Calculated properties

orthorhombic ordered K2LiAs0.5P0.5 in #38 | HSE (remark: doubtful: it includes the strain energy of another functional's geometry) | mixing enthalpy with respect to Cmcm K2LiAs and Cmcm K2LiP: 0.595 meV atom⁻¹